DFT results

DFT (r2SCAN) predicts that BaCu4As2 [Cmmm] (at 15 GPa) (remark: without LO-TO splitting) has a top zone-centre optical mode of 299 cm⁻¹.